Simulation summary

With rev-vdW-DF2, we obtain for the reaction Sc(Me-amd)Cp2* + H* → ScCp2* + HMe-amd* on Al/Sc-terminated Al3Sc(111) (HMe-amd: N,N'-dimethylacetamidine, Me-amd: N,N'-dimethylacetamidinate) (remark: this method puts whole depositions too far uphill) a reaction energy E$_{rxn}$, non-interacting separate adsorbates of 0.05 eV.
With r2SCAN on HSE06 geometries, we obtain for Cu$_\text{i}$ in α-quartz silica (P3$_2$21, No. 154) (charge +2, spin 1/2, about C1 symmetry, nucleus: Cu with 4 O at 1.89 to 2.26 Å, part of the defect and with the most spin) a Voronoi spin population of the atom of 0.693 electrons.
Calculations on the gas-phase ion-pair formation e⁻ + GaMe(NiPr2) → Ga(NiPr2)⁺ + CH3⁻ + e⁻ with ωB97M-V//ωB97X-D3(BJ) (remark: not checked against measurements) yield a thermodynamic energy threshold E$_{thr}$ at 0 K of 8.05 eV.
Calculations on a C atom (in C4MoO4; bonded to O and Mo; one of 3 alike) of reacted Mo(CO)6 (split into C4MoO4 (on Ir) and 2 × CO (on Ir)) on clean Ir(111) (adsorption density 0.98 nm⁻²) with PBEsol ΔSCF on r2SCAN+rVV10 geometries (remark: not checked against measurements; other products may be lower) yield a C 1s core-level shift (work function of the adsorbate-free surface added) with respect to C bound to O and Mo in gaseous molybdenum hexacarbonyl of -2.15 eV.
With HSE06 on r2SCAN geometries, we obtain for an O atom (bonded to 1 In, 1 Ga and 1 Zn; 2.66 Å from the defect) at an O vacancy holding one H (charge +1; as H on metal; the missing O was bonded to 3 In and 1 Ga; nearest metals In at 1.9 Å, In at 2.5 Å, In at 2.6 Å, Ga at 2.7 Å and Zn at 3.0 Å) in amorphous phase of In-Ga-Zn-O with 1:2:1 cation stoichiometry (remark: such values missed their lab check; a learned potential made the glass; includes a lasting rearrangement of the glass) a ¹⁷O QCC (C_Q) of 5.84 MHz.
Calculations on the gas-phase reaction Hf(NMe2)3(StBu) → Hf(NMe2)3 + StBu with a collision-limit estimate on ωB97M(2)//PBE0-D3(BJ) (remark: not checked against measurements) yield a log10 of the upper limit to the high-pressure-limit rate constant (s⁻¹) at 200 °C of -24.9, a log10 of the upper limit to the high-pressure-limit rate constant (s⁻¹) at 300 °C of -17.1 and a log10 of the upper limit to the high-pressure-limit rate constant (s⁻¹) at 400 °C of -11.6.
With r2SCAN+rVV10, we obtain for the reaction In-O + H2O → In-OH + H-O of one molecule with one In-O bond in amorphous In2O3 (at one 2.23 Å bond picked as typical, with the attacked In bonded to 6 O, and the leaving O to 4 In at angles of 101°, 103° and 114° to the bond, at the transition state) (remark: a learned potential made the glass; other bonds change too) a Bader charge on In at the site of attack of 1.96 e, a partial charge (Bader) on the leaving O of -1.32 e, a QTAIM charge of the molecule's O atom of -1.33 e and a QTAIM charge of the transferred H atom of 0.65 e.
With HSE06-D3(BJ)//r2SCAN+rVV10, we obtain for the reaction Sn (adatom) + Si (top layer) → Sn (top layer) + Si (adatom) (incorporation of an adatom) on clean Si(001)-(2×1) under −1.5% biaxial strain (in-plane supercell area 2.29 nm²) (remark: not checked against measurements) an incorporation energy, with negative values meaning that incorporation is favored of 0.25 eV.
With transition-state theory on optB88-vdW//r2SCAN+rVV10, we obtain for HfCl4 adsorbed on a full inhibitor layer of thiophene (bound by thiophene → C4H4S*; 2.5 per nm²), less one molecule per cell, on clean Ru(0001) (in-plane cell area 1.57 nm²) (remark: not checked against measurements; with estimated vibrations) an Arrhenius parameter E$_a$ of molecular desorption at 250 °C of 1.35 eV, a common logarithm of k$_{des}$ in s⁻¹ for the molecularly adsorbed species leaving intact at 150 °C of 1.5, a common logarithm of k$_{des}$ in s⁻¹ for the molecularly adsorbed species leaving intact at 250 °C of 4.6 and a common logarithm of k$_{des}$ in s⁻¹ for the molecularly adsorbed species leaving intact at 350 °C of 6.7.
With RPBE + a Boltzmann size-effect model, we obtain for LiRhGa2 (Fm-3m) (averaged over orientations, single crystal with fully diffuse surfaces) (remark: not checked against measurements; its bulk resistivity comes from a calculation that missed its lab check) a resistivity at 295 K for a film thickness of 5 nm of 29.1 μΩ-cm, a resistivity at 295 K for a film thickness of 10 nm of 25.1 μΩ-cm, a resistivity at 295 K for a film thickness of 20 nm of 23.1 μΩ-cm and a resistivity at 295 K for a film thickness of 50 nm of 22.0 μΩ-cm.
Calculations on wurtzite GaN doped with 25% Dy on the cation sites (fully relaxed, one Ga$_{36}$Dy$_{12}$N$_{48}$ SQS, uniform switching through the layered hexagonal (P6_3/mmc) structure) with HSE06 on r2SCAN+rVV10 geometries (remark: not checked against measurements) yield a polarization switching barrier of 326.1 meV per formula unit.
With CCSD(T)//ωB97X-D3(BJ), we obtain for the reaction TiCl$_3$(NH$_3$)(g) + e⁻ → TiCl$_2$(NH$_3$)(g) + Cl⁻(g) (remark: not checked against measurements; some of this molecule's thresholds have a large triples correction) a thermodynamic energy threshold E$_{thr}$ at 0 K of 1.06 eV.
Calculations on the elementary step SiH$_2$CH$_2$CHCH$_2$* → CH$_2$CHCH$_2$* + SiH$_2$* on CoSi$_2$(110) with mixed Co/Si termination with harmonic transition-state theory on rev-vdW-DF2 (remark: this method missed its lab check on barriers; the barrier may be too low, as DFT didn't follow the whole path; a much lower path may exist) yield a log₁₀ of the forward rate constant k$_f$ (s⁻¹) at 200 °C of 2.8, a log₁₀ of the forward rate constant k$_f$ (s⁻¹) at 300 °C of 4.9, a log₁₀ of the forward rate constant k$_f$ (s⁻¹) at 400 °C of 6.3 and a log10 of the reverse rate constant in s⁻¹ at 300 °C, per site at unit coverages of 7.1.
With binary-encounter-Bethe (BEB) theory on Hartree-Fock orbitals with an ωB97M-V threshold, we obtain for gaseous AlH(SiH3) (name: hydrido(silyl)aluminium) (remark: not checked against measurements) a rate coefficient for ionization by electron impact (Maxwell–Boltzmann distribution, k_BT_e = 2 eV) of 8.5e-16 m³/s, a rate coefficient for ionization by electron impact (Maxwell–Boltzmann distribution, k_BT_e = 3 eV) of 4.6e-15 m³/s, a rate coefficient for ionization by electron impact (Maxwell–Boltzmann distribution, k_BT_e = 5 eV) of 2.1e-14 m³/s and a rate coefficient for ionization by electron impact (Maxwell–Boltzmann distribution, k_BT_e = 10 eV) of 8.5e-14 m³/s.
With HSE06 ΔSCF on r2SCAN+rVV10 geometries, we obtain for a C atom (in C8H25MoN4; bonded to 3 H and N; one of 8 alike) of reacted Mo(NMe2)4 (turned into C8H25MoN4 (with H from the slab, on O)) on amorphous Al2O3 with 7.2 OH per nm² (coverage 0.90 per nm²) (remark: not checked against measurements; one small patch, and a learned potential made the glass; the surface is metastable, as it has a lower form; other products may be lower) a core-level C 1s binding-energy shift (relative to C bonded to 3 H and N in gaseous Mo(NMe2)4) of 0.69 eV.
With r2SCAN + Landauer transport, we obtain for Mo at the Σ11 (113)[1-10] symmetric tilt grain boundary in fcc Cu (substituting for Cu, 1.18 solute atoms per nm²) (remark: this method missed its lab check on pure metals' clean boundaries; what a magnetic solute adds depends strongly on the functional; the functionals differ on the solute's moment; may not be converged) a ΔRA relative to the clean boundary of 0.316 fΩ m², an AR of 0.381 fΩ m², a mean reflection coefficient for electrons of 30.2 % and a conductance per area from the Landauer formula of 0.7924 ×10¹⁵ S/m².
Calculations on the gas-phase reaction MoO2Br2 + SiF(OSiH3)3 → MoO2BrF + SiBr(OSiH3)3 (second reactant: a molecular model of a fluoride; surface modeled: silica) with PW6B95-D3(BJ)//ωB97X-D3(BJ) (remark: not checked against measurements) yield a heat of reaction ΔH at 298 K of 69.5 kJ/mol.
With r2SCAN+rVV10, we obtain for the etch step *ReBr2 + *Br → ReBr3(g) (the Re is an adatom, and takes Br from the terrace) on Re(0001) with 3.8 Br per nm² on its terrace (1.05 nm² cell) (remark: not checked against measurements; other bonds change too) an E$_{act}$ of 0.97 eV and a reverse barrier from the adsorbed products of 0.07 eV.
With RPBE, we obtain for MoSi2 (I4/mmm) (C11b structure, in shear on (001) along [100], other stresses relaxed) a Cauchy shear stress τ under 1.4% shear deformation of 2.67 GPa, a Cauchy shear stress τ under 3.5% shear deformation of 6.65 GPa, a Cauchy shear stress τ under 7% shear deformation of 13.0 GPa, a Cauchy shear stress τ under 10.5% shear deformation of 18.8 GPa, a Cauchy shear stress τ under 14% shear deformation of 24.0 GPa and a Cauchy shear stress τ under 17.5% shear deformation of 28.6 GPa.
With RPBE ΔSCF on r2SCAN+rVV10 geometries, we obtain for a Br atom (bonded to Ti of the surface) of reacted HBr (split into Br (on Ti) and H (on Ti)) on clean TiN(100) surface (adsorption density 0.86 nm⁻²) (remark: its lab check passed, but had no case like this; other products may be lower) a Br 3d5/2 core-level binding energy (CLBE, Fermi-level reference, aligned to one measured peak) of 68.46 eV.
Calculations on the second transition state in the aqueous cleavage of the Al-O bond of Al(OH)2(H2O)-OAl(OH)2(H2O) (a cluster model of Al2O3) by Cl⁻ (3 further explicit waters, etchant at 1 mol/L, a path on which the metal first binds the new group; at this point: Al-O breaks) with B3LYP-D4/C-PCM yield an Al(central)–O(leaving) bond length of 2.603 Å and a magnitude of the imaginary vibrational frequency of 105 1/cm.
With DD-r2SCAN, we obtain for B on Si's site next to interstitial Ni in diamond cubic Si (Fd-3m) (net spin 1 μB at charge 0 and 0 μB at charge -1) (remark: such values missed their lab check) a full width at half maximum of the emission band at 0 K for electron capture at charge 0 of 0.08 eV and an emission linewidth at 0 K for hole capture by the -1 charge state of 0.11 eV.
Calculations on the Lu vacancy on Si-terminated CrB-type LuSi(110) (ideal cut, lowest-energy termination) with DFT (PBEsol) (remark: not checked against measurements; its lowest form is 2 × Si vacancy plus Lu vacancy plus 2 × Si adatom; a lower form of the defect may exist; uses lower magnetic states in which it wasn't relaxed) yield an E$_f$^eff at 300 °C (relative to stoichiometric bulk) of 1.20 eV.
With HSE06 ΔSCF, we obtain for a Si atom (bonded to 4 C at 1.84 to 1.89 Å; 1.8 Å from the defect's centre; 1.4 Å into the 4H-SiC from the interface at the C face (000-1) of 4H-SiC) at a C dangling bond (backed by three Si) (charge 0; spin moment 1 μB; 0.9 Å into the 4H-SiC from the interface at the C face (000-1) of 4H-SiC) in a stack of SiO$_2$/4H-SiC stack with (0001) and (000-1) interfaces (remark: atoms' shifts narrowly missed their lab check; one small model of the interface; the mean of any spin-split line; the frozen core made Si's shifts 12% too large in test molecules) a Si 2p BE shift vs. the same atom without the defect of -0.01 eV.
With ωB97X-D3(BJ), we obtain for gaseous CF3SO3H⁻ (doublet, in loosely held pieces, anion of: trifluoromethanesulfonic acid) a shortest C–F distance of 1.335 Å, a C–S interatomic distance of 1.814 Å, a shortest S–O distance of 1.442 Å and a shortest O–H distance of 1.576 Å.
Calculations on wurtzite-structure AlN (ε$_{biax}$ = 0%, (0001) film, single ferroelectric domain) with DFT (r2SCAN) (remark: not checked against measurements) yield a piezoelectric stress coefficient e$_{33}$ of 1.47 C m⁻², a piezoelectric stress coefficient e$_{31}$ of -0.58 C m⁻², a piezoelectric stress coefficient e$_{15}$ of -0.30 C m⁻² and a clamped-film piezoelectric coefficient e$_{31}$,f of -0.98 C m⁻².
With HSE06 ΔSCF on r2SCAN+rVV10 geometries, we obtain for an O atom (bonded to N and Si of the surface) of reacted atomic O (turned into H2NO (with NH2 from the slab, on Si)) on β-Si3N4(0001) with 6.0 NH2 and 6.0 NH per nm² (coverage 0.67 per nm²) (remark: its lab check passed, but had no case like this; other products may be lower) an O 1s BE (vs. E$_{vac}$ of the adsorbate-free surface, one-point calibration to experiment) of 536.37 eV.
Calculations on an isolated system of one neutral tantalum atom and one neutral gold atom (head-on impact, CM-frame energies, lowest electronic state obtained) with scalar-relativistic ωB97M-V (remark: not checked against measurements) yield a minimum internuclear distance at a collision energy of 1000 eV of 0.770 Å and a minimum internuclear distance at a collision energy of 3000 eV of 0.584 Å.
With r2SCAN+rVV10, we obtain for the reaction OH* + EtOH → OEt* + H2O (EtOH = ethanol) on amorphous WO3 with 4.1 OH per nm² (a model of tungsten's native oxide) (1.46 nm² cell) (remark: not checked against measurements; one patch of a glass that a learned potential made; the gaseous product is hardly bound there) a final-state energy with products adsorbed, relative to reactants at infinite separation of -0.07 eV.
With HSE06 on r2SCAN geometries, we obtain for an In atom (neighbours O at 2.06, 2.10, 2.10, 2.14 and 2.29 Å; nearest metal Ga at 3.06 Å; 5.05 Å from the defect) at an O vacancy (charge +1; the missing O was bonded to 4 In; nearest metals In at 2.2 Å, In at 2.3 Å, In at 2.5 Å, In at 2.7 Å and Ga at 3.3 Å) in amorphous phase of In-Ga-Zn-O with 4:1:1 cation stoichiometry (remark: a learned potential made the glass; it may ionize in a larger cell; this form is never the stable one in HSE06) a l = 0 component of the spin population in the atom's PAW augmentation sphere of 0.006 electrons, an on-site p spin magnetisation within the PAW radius of 0.003 electrons and a spin-up minus spin-down d occupation in the atom's PAW sphere of 0.000 electrons.
With DFT (r2SCAN), we obtain for Re on Zr's site in monoclinic ZrO2 (P21/c) (in its lowest form at each charge) (remark: not checked against measurements) a (0/+) CTL above the VBM of 2.43 eV, a d(E$_T$ − E$_V$)/dp, +1/0 level of 39 meV/GPa and a pressure derivative of the (+1/0) level depth below the conduction-band minimum of -38 meV/GPa.
Calculations on gallium-doped Si$_3$Ge (P-4m2) with [Ga_Ge] = 1.5×10²¹ cm⁻³ (12.5% of that sublattice) (neutral dopants arranged periodically in an ordered alloy, fixed undoped r2SCAN cell, without spin-orbit interaction) with DFT (r2SCAN) (remark: not checked against measurements) yield a carrier group velocity at the Fermi surface divided by that of the pristine host band, corrected for the array's zone folding of 1, a retained spectral weight (unfolded band, Fermi surface) of 84 %, a gallium admixture in the band at the Fermi energy of 9.3 % and a site-projected band weight at the Fermi surface (replaced atom, before doping) of 4.2 %.